DFT results

With DFT (PBEsol), we obtain for a (0 0 1)-oriented surface of Fe$_5$Co$_6$Si (iron cobalt silicide) (space group Immm) (11.8 Å film) a DOS within ~0.2 eV of E$_F$ of 0.692 states/eV per atom, a spin polarisation in the vicinity of the Fermi level of -45.41 % and a largest local spin magnetic moment μ$_{spin}$ of 2.941 μB.
Calculations on the (100) surface of BaSr2Pd2 (space group Cmc21) (8.9 Å film) with DFT (r2SCAN) yield a DOS within ~0.2 eV of E$_F$ of 0.507 states/eV per atom.
Calculations on the (100) surface of BaSrRhO3 (space group C2/m) (13.0 Å film) with r2SCAN+D3(BJ) yield a DOS within ~0.2 eV of E$_F$ of 0.357 states/eV per atom.
With HISS, we obtain for a (0 0 1)-oriented surface of Bi$_5$Se$_8$ (bismuth selenide) (space group F-43m) (17.9 Å film) a DOS within ~0.2 eV of E$_F$ of 0.305 states/eV per atom.
With DFT (PBEsol), we obtain for intermetallic Nb$_2$Ru$_3$In (space group P4/mmm) a DOS within ~0.2 eV of E$_F$ of 0.787 states/eV per atom.
Calculations on a (11-20)-oriented surface of intermetallic Ba$_2$In$_6$Sn (space group P-3m1) (13.5 Å film) with hybrid DFT (HSE06) yield a DOS within ~0.2 eV of E$_F$ of 0.361 states/eV per atom.
With N12, we obtain for a (0 1 0)-oriented surface of Hf$_3$Se (hafnium selenide) (space group Cmcm) (10.2 Å film) a DOS within ~0.2 eV of E$_F$ of 1.127 states/eV per atom.
With DFT (LDA), we obtain for a nanosheet of PdPtTe$_3$Se (space group P3m1) (2 layers) a DOS within ~0.2 eV of E$_F$ of 0.468 states/eV per atom.